crystal & case & method & remark & bond length between surface Ru and adsorbate Ni [Å] \\
\hline
bare RuAl(110) & surface Ru atom (bonded to 6 Al and 4 Ru, and to 2 C and Ni of the adsorbate; 0.2 Å above the adsorbate-free surface's top heavy atom; one of 2 alike) beside intact adsorbed NiCp2, coverage 1.00 per nm² & r2SCAN+rVV10 & partly dissociated, with a bond stretched by over 18% & 2.49 \\